Within r²SCAN+D3(BJ), Ga$_{5}$Al$_{3}$Te$_{3}$Se$_{5}$ in P3m1 (+3.6% shear strain between [11-20] and [1-100]) is found to have an effective mass of electrons of 0.52 mₑ.
Within HSE06, MgHg3S2Se2 in R3m (+2% biaxial strain in the (0001) plane) is found to have a calculated energy band gap of 0.47 eV.
In$_{2}$Al$_{4}$As$_{5}$Bi in P3m1 was studied in HSE06, where its average volume per atom equals 26.0 A^3/atom.
Within GGA-PBEsol, Mo$_{2}$Au in I4/mmm is found to have an enthalpy of formation of 0.24 eV atom⁻¹.
Within PET-OMat-S (machine-learned potential), TaWN2 in P-6m2 (-2.4% biaxial strain in the (0001) plane) (remark: without LO-TO splitting) is found to have an ω$_{max}$(Γ) of 450 cm⁻¹.
Within r²SCAN, Sc2SiO5 in Pnma is found to have a median photon energy of the optical transitions of 9.253 eV.
Within MACE-MPA-0 (machine-learned potential), Li2ReSe3 in R-3c is found to have a frequency of the lowest Γ-point optical mode (negative values denote imaginary frequencies) of -47.58 cm⁻¹.
Within r²SCAN+SOC, Lu$_{5}$Cu$_{4}$Al in P4/mmm is found to have a mean density of states in a window of roughly ±0.2 eV centred on E$_{F}$ of 0.531 states/eV per atom.